Ru in place of one Si atom 5.4 Å below the Sc-terminated ScSi(010) surface (axes c < a < b) was studied in rev-vdW-DF2 (remark: run without spin, though it may be magnetic), where its height of the ruthenium atom over the uppermost atoms of the pristine surface equals -5.31 Å, its off-centre displacement of the ruthenium atom equals 0.08 Å, its shortest Ru–Si distance equals 2.48 Å, its shortest Ru–Sc distance equals 2.66 Å, its AIM atomic charge q_Ru equals -1.83 e and its max. host atom displacement equals 0.06 Å.